Calculated properties

Crystal	Space group	Case	Method	Remark	Isotropic hfcc a(³¹P) [MHz]	³¹P dipolar HFC A_dip (A∥ = A_iso + 2A_dip) [MHz]
zinc-blende GaP	F-43m	Ge on P's site, charge 0, spin 1/2, about C1 symmetry, nucleus: P with 4 Ga at 2.36 to 2.39 Å, 3.81 Å from the atom with the most spin	PBEsol on HSE06 geometries	sensitive to the k-mesh; the isotropic part lacks core polarization; in a test radical the isotropic part was over 25% off the all-electron value	21.9	17.1